First-principles data

[r2SCAN] ordered PdTe0.5Se0.5S [P1, #1], P1-ordered, unlike-pair fraction 67% (remark: doubtful: it includes the strain energy of another functional's geometry): total energy with respect to the P21-ordered phase = 4.286 meV/atom